Simulation summary

Task: estimate the ωB97M-V//ωB97X-D3(BJ) result for gaseous ZnEt2(OH2) (name: aquadiethylzinc).
Answer: contribution of carbon 2p atomic orbitals to the molecular orbital that loses an electron on vertical ionization 79 %, contribution of hydrogen 1s atomic orbitals to the molecular orbital that loses an electron on vertical ionization 10 %, contribution of carbon 2s atomic orbitals to the molecular orbital that loses an electron on vertical ionization 6 %, residual weight of the vertically ionized orbital after projecting out the occupied free-atom shells 5 % and r_rms (ionized orbital, vertical ionization) 2.3 Å

Q: What does LAK on r2SCAN geometries give for an O atom (bonded to 2 In and 1 Zn; to 3 In and 1 Zn without the defect; 2.37 Å from the defect) at an O vacancy (charge 0; the missing O was bonded to 3 In and 1 Ga; nearest metals In at 2.0 Å, In at 2.1 Å, In at 2.3 Å, Ga at 2.6 Å and In at 3.5 Å) in amorphous indium gallium zinc oxide with an atomic ratio of In:Ga:Zn = 5:1:3 (remark: such values missed their lab check; a learned potential made the glass; it may ionize in a larger cell)?
A: The ¹⁷O quadrupole coupling constant (C_Q) is 4.36 MHz.

Task: estimate the LAK on r2SCAN geometries result for an O atom (bonded to 3 In; 3.40 Å from the defect) at interstitial H (charge +1; as a hydroxyl; nearest metals Zn at 2.5 Å, Zn at 2.5 Å, In at 2.8 Å, In at 2.8 Å and Ga at 2.9 Å) in reduced-density amorphous InGaZnO4 (ρ = 5.24 g cm⁻³) (remark: such values missed their lab check; a learned potential made the glass; includes a lasting rearrangement of the glass).
Answer: ¹⁷O quadrupole coupling constant (C_Q) 3.06 MHz

Q: What does rev-vdW-DF2 give for the band of the bend of OH bonded to two Al (the 4th highest in wavenumber of 4 such; one mode per cell) at the reacting site before the step O-H* + SiMe3Cl → O-SiMe3* + HCl on hydroxylated α-Al2O3(0001) surface with 15.3 bridging OH groups per nm² (1.4 nm² surface cell) (remark: not checked against measurements; less sure, as it couples to atoms that were held)?
A: The I_IR per cell (E ⊥ surface) is 4.3 km/mol.

Task: estimate the rev-vdW-DF2 result for adsorbed SiCl on Si-terminated TaSi2(10-12).
Answer: shortest Si(adsorbate)–Si(surface) bond length 2.40 Å, nearest surface Ta distance from adsorbate Si 2.66 Å and Si-Cl bond length of the adsorbed species 2.08 Å

Q: What does ωB97M-V/SMD//B3LYP-D4 give for the scission of the Si-N bond of Si(NHSiH3)2(NH2)-NH2 (a Si3N4 model cluster) by HF2⁻ in aqueous solution (3 extra explicit H2O, [etchant] = 1 M, associative pathway) (remark: this method missed its lab check; the change with temperature is unreliable; ωB97M-V's Si-N barriers are far below those from measured etch rates)?
A: The Gibbs energy of activation at 80 °C taken as the largest increase from the reactants or any preceding minimum is 43.7 kJ mol⁻¹ and the base-10 logarithm of the per-bond Eyring rate in s⁻¹ at 80 °C and an etchant concentration of 1 mol L⁻¹ is 6.4.

Q: What does RPA+rSE@PBEsol//r2SCAN+rVV10 give for WF6 adsorbed on monolayer MoS2 (freestanding) (coverage 0.72 × 10¹⁴ cm⁻², molecular state) (remark: not checked against measurements)?
A: The adsorption energy (negative if bound) is -0.28 eV.

Task: estimate the RPBE//rev-vdW-DF2 result for cleavage of bromine from surface-bound SiBrCl, with SiCl and Br both staying adsorbed, on C54-TiSi2(111) terminated by silicon (remark: not checked against measurements).
Answer: reaction energy for separately adsorbed reactants and products 0.10 eV

Task: estimate the PBEsol on r2SCAN geometries result for the γ-line for a rigid shift of 1/2[1-10] on the (111) plane of cubic Si (silicon) in #227 (shuffle set, free-hole concentration of 10×10²⁰ cm⁻³) (remark: not checked against measurements).
Answer: unstable stacking fault energy γ_usf with in-plane relaxation also allowed 1343 mJ/m²

Task: estimate the DFT-HSE06 result for Cl_O in amorphous In-Ga-Zn-O (In:Ga:Zn = 1:2:1) (oxygen site, nearest neighbors in the defect-free cell: Zn 1.99 Å, In 2.16 Å, Ga 2.18 Å, In 2.23 Å) (remark: a learned potential made the glass; not checked against measurements; one site in one model).
Answer: V_O filling energy per ½Cl2 (charge 0 vacant, +1 occupied, ε_F at the CBM, negative if energy is released) -1.55 eV and V_O filling energy per ½Cl2 (charge +2 vacant, +1 occupied, ε_F at the CBM, negative if energy is released) -2.34 eV

Task: estimate the r2SCAN+rVV10 result for one adsorbed Ta atom on an Pt(111) substrate (remark: the program warned about an electronic state).
Answer: minimum adatom–Pt distance at the TS of the lowest-barrier hop 2.33 Å, saddle-point height over the outermost atom of the clean surface, lowest-energy hopping path 1.63 Å, q_Bader(TS), lowest-barrier hop 1.47 e and adatom spin moment magnitude (Hirshfeld) at the lowest-barrier hopping saddle point 0.00 μB

Q: What does CCSD(T)//ωB97X-D3(BJ) give for the gas-phase dissociative electron attachment e⁻ + AlCl3(C2H4) → AlCl2(C2H4)⁻ + Cl (remark: not checked against measurements)?
A: The E_th (thermochemical, 0 K) is 2.29 eV.

Q: What does B2GP-PLYP-D3(BJ)//ωB97X-D3(BJ) give for the gas-phase dissociative ionization e⁻ + ZnCl(NMe2) → ZnCl⁺ + NMe2 + 2 e⁻ (remark: not checked against measurements)?
A: The E_th (thermochemical, 0 K) is 11.77 eV.

Q: What does PBEsol on r2SCAN geometries give for Ir-for-Ta substitution in amorphous Ru50Ta50 (site average) (remark: the same calculation in r2SCAN missed its lab check; a learned potential made the glass; only 1 site gave a value; sites were chosen for an easy hop of the host's atom)?
A: The vacancy-mechanism activation energy referenced to Ta self-diffusion, ΔE_m − E_b with E_b positive for attraction is 0.43 eV.

Q: What does transition-state theory on RPBE//r2SCAN+rVV10 give for the etch step (*NH)2(*O)Si(OH) + H2O(g) → (*NH)(*O)Si(OH)2 + *NH2 (H2O breaking the Si-N back bond) on amorphous Si2N2O with 1.7 × 10¹⁴ NH2/cm², 3.4 × 10¹⁴ OH/cm² and 3.4 × 10¹⁴ NH/cm² (reacting Si: initial d(Si-O) = 1.62, 1.66 Å, d(Si-N) = 1.70, 1.73 Å, 1.73 Å bond broken, 1.18 nm² supercell) (remark: r2SCAN+rVV10 missed its lab check on barriers; its edge-sharing tetrahedra may be unusually reactive; one patch of a glass that a learned potential made; one site of one small amorphous model; the surface is metastable, as it has a lower form)?
A: The log10(r/s⁻¹) for barrier crossing per vacant site from the gas at 1 Torr and 25 °C is -19.1, the log10(r/s⁻¹) for barrier crossing per vacant site from the gas at 1 Torr and 250 °C is -10.3, the log10(r/s⁻¹) for barrier crossing per vacant site from the gas at 1 Torr and 600 °C is -5.6, the log10 of the elementary-step rate constant in s⁻¹ from the adsorbed state at T = 25 °C is -12.2 and the log10 of the elementary-step rate constant in s⁻¹ from the adsorbed state at T = 250 °C is -1.9.

Q: What does RPBE ΔSCF on r2SCAN+rVV10 geometries give for a surface Ru atom (bonded to 9 Ru, and to Cl and Al of the adsorbate; level with the adsorbate-free surface's top heavy atom) beside reacted AlCl3 (split into AlCl2 (on Ru) and Cl (on Ru)) on bare Ru(0001) surface (areal coverage of 0.99 per square nanometer) (remark: its lab check passed, but had no case like this; other products may be lower)?
A: The Ru 3d5/2 core-electron binding energy (CEBE) from E_F on a scale anchored to one measured line is 279.80 eV and the Ru 3d5/2 CLS relative to the substrate component is -0.19 eV.

Task: estimate the transition-state theory on optB88-vdW//r2SCAN+rVV10 result for the reaction Hf(NMe2)4 → C8H23HfN4* + H* (by C-H scission; Hf(NMe2)4 = tetrakis(dimethylamido)hafnium) at a full inhibitor layer of iodoethane (bound by EtI → C2H4* + I* + ½ H2; 2.7 per nm²), less one molecule per cell, on pristine W(110) (1.48 nm² surface unit cell, gas-phase pressure of 10 Pa) (remark: not checked against measurements; the inhibitors move aside, over an unknown barrier; the reference layer relaxed to a lower form; with estimated vibrations).
Answer: k_B T² d ln k/dT for the reaction from the adsorbed state at 250 °C 0.84 eV, log10 of the forward rate constant from the adsorbed state (s⁻¹) at 250 °C 0.5, log10 of the rate constant of the reverse reaction in s⁻¹ at 250 °C -0.5 and decadic logarithm of the reaction probability per incident molecule at 250 °C -9.0

Q: What does RPBE give for a 6-atom Ir cluster on TiN(111), with a full layer of O in the places of the next N, and H on one O in three (minimum-energy configuration found, non-reacted with the surface) (remark: the same calculation in r2SCAN+rVV10 missed its lab check; a larger cell may hold a lower, longer shape; rests on an intact structure that is metastable against reacting with the surface; a cluster changed between flat and heaped in this method; an idealized termination; the flat form isn't level)?
A: The per-atom dissociation energy of the supported cluster into isolated adatoms is 3.25 eV, the reaction energy for cluster(N) → cluster(N−1) + isolated adatom, all adsorbed is 4.83 eV, the ΔE per atom relative to bulk metal is 2.52 eV, the average binding energy per atom of the supported cluster, free-atom reference (positive = bound) is 4.01 eV and the fragmentation energy into adsorbed clusters of 3 and 3 atoms is 5.29 eV.

Task: estimate the DFT-PBEsol result for zincblende AlN with 16.7% In cation substitution (cell and ions relaxed to zero stress, single Al40In8N48 SQS cell) (remark: not checked against measurements).
Answer: energy difference from the wurtzite phase, E − E_wurtzite -12.5 meV per formula unit

Task: estimate the r2SCAN ΔSCF on r2SCAN+rVV10 geometries result for an O atom (bonded to C, and to Ta of the surface) of intact adsorbed HCOOH on uncovered, distorted (100) face of TaN in its cubic phase (areal coverage of 0.65 per square nanometer) (remark: its lab check passed, but had no case like this; the thin slab distorts; the surface is metastable, as it has a lower form; the slab is probably too thin, so it may be 0.4 eV off; at best metastable, as a reacted form is lower).
Answer: O 1s core-electron binding energy (CEBE) from E_F on a scale anchored to one measured line 531.76 eV

Q: What does DFT-r2SCAN give for interstitial As in zinc-blende GaAs in F-43m (in its lowest form at each charge)?
A: The V_rel (q = -1, E_F = VBM) is 28.7 Å3, the relaxation volume in charge state -1 with the Fermi level at the conduction band minimum is 11.0 Å3, the min. slope of formation energy vs. (001) biaxial tensile strain across orientational variants of the defect, q = -1, E_F = VBM is -223 meV/%, the biaxial strain coefficient of the defect formation energy ((001) plane, tensile positive), highest value over all orientations, charge state -1, Fermi energy at the valence-band edge is -64 meV/%, the rate of change of the formation energy with uniaxial-stress tensile strain along [110], q = -1, Fermi energy at the valence band edge, lowest value over orientations is -109 meV/% and the strain coefficient of the formation energy (tension positive) for uniaxial loading along [110] with free lateral relaxation, most positive over orientations, charge -1, Fermi level at E_V is -32 meV/%.

Q: What does DFT-r2SCAN give for an In atom (bonded to 6 O at 2.05 to 2.41 Å) in amorphous In-Zn mixed oxide with a molar In-to-Zn ratio of 1:1 (no defects, quench #1) (remark: such values missed their lab check, which had only other elements; a learned potential made the glass)?
A: The ¹¹⁵In NQCC (C_Q) is 320 MHz and the EFG tensor asymmetry is 0.62.

Task: estimate the ωB97M-V//ωB97X-D3(BJ) result for the gas-phase dissociation GeCl2(SMe2)⁺ → GeCl2⁺ + Me2S (remark: not checked against measurements).
Answer: E_diss at 0 K 2.51 eV

Task: estimate the PBE0-D3(BJ)//ωB97X-D3(BJ) result for the gas-phase dissociative ionization e⁻ + WEtF5 → WF5⁺ + C2H5 + 2 e⁻ (remark: not checked against measurements).
Answer: E_th (thermochemical, 0 K) 10.91 eV